The reaction O-[C3H9Si]* + HfI4 → O-HfI3* + [C3H9Si]I at a full inhibitor layer of (dimethylamino)trimethylsilane (bound by SiMe3(NMe2) + H* → SiC3H9* + C2H7N; 2.8 per nm²) on amorphous SiO2 with 4.1 OH per nm² (1.45 nm² cell, gas at 10 Pa) was studied in transition-state theory on rev-vdW-DF2//r2SCAN+rVV10 (remark: not checked against measurements; one patch of a glass that a learned potential made; the slab has a lower form; with estimated vibrations), where its log k (base 10, k in s⁻¹) for the surface reaction from the adsorbed state at 250 °C equals -6.8.